crystal, symmetry, functional, result
Cl6Li2Se, R-3, r2SCAN+rVV10 shifted to the HSE06 gap, index of refraction at 589 nm for light polarized perpendicular to the c-axis 2.36; refractive index nc at 589 nm 2.30
CdCl6RbV, C2, r2SCAN+U+rVV10 shifted to the HSE06 gap, index of refraction at 589 nm for light polarized 11° from the c-axis 1.73; refractive index n at 12° from [100] (λ = 589 nm) 1.75; RI at 589 nm (along b) 1.76
C24H36F3NO2, P1, r2SCAN+rVV10 shifted to the HSE06 gap, refractive index n at 53° from [100] (λ = 589 nm) 1.56; index of refraction at 589 nm for light polarized 29° from the c-axis 1.65; refractive index n at 45° from [100] (λ = 589 nm) 1.66
CuKNa4O2S, P4/mmm, r2SCAN shifted to the HSE06 gap, index of refraction at 589 nm for light polarized perpendicular to the c-axis 1.80; refractive index nc at 589 nm 1.83
Mg2O6Rb2Te, C2/m, r2SCAN shifted to the HSE06 gap, refractive index approximately perpendicular to (001) at a wavelength of 589 nm 1.71; refractive index n at 4° from [100] (λ = 589 nm) 1.73; RI at 589 nm (along b) 1.73
CuPdS3Sb, P212121, r2SCAN shifted to the HSE06 gap, refractive index along the a axis at 589 nm 3.56; RI at 589 nm (along b) 4.88; refractive index nc at 589 nm 4.65
AuCaScTe3, P21/m, r2SCAN+rVV10 shifted to the HSE06 gap, RI at 589 nm (along b) 3.91; index of refraction at 589 nm for light polarized 45° from the c-axis 3.98; refractive index n at 32° from [100] (λ = 589 nm) 4.18
NaRb3Se2, Ibam, r2SCAN+rVV10 shifted to the HSE06 gap, refractive index along the a axis at 589 nm 2.02; RI at 589 nm (along b) 2.01; refractive index nc at 589 nm 1.98